Simulation summary

A Cu-on-B substitution in cubic boron arsenide was studied in DD-RSH-CAM, where its minimum Cu–As interatomic distance in charge state -2 equals 2.20 angstrom and its copper displacement from the lattice site in the -2 charge state equals 0.01 angstrom.